First-principles data

Compound & Case & Theory & Remark & O IAO charge (ground state) [e] \\
\hline
Al-doped HfO$_2$/SiO$_2$ gate stack on Si(001) & O atom (bonded to 1 Si at 1.61 Å and 1 Hf at 1.93 Å with an angle of 156°; 1.5 Å into the amorphous SiO2 from the SiO2/HfO2 interface nearest the channel's upper face) in a stack & DFT-HSE06 & one small model of the interface & -0.82 \\
SiO$_2$/Si(110) & O atom (bonded to 2 Si at 1.63 to 1.64 Å with an angle of 125°; 2.5 Å from the defect's centre; 1.1 Å into the amorphous SiO2 from the interface) at interstitial H (charge +1; 1.4 Å into the Si from the interface) in a stack & DFT-HSE06 & one small model of the interface & -0.89 \\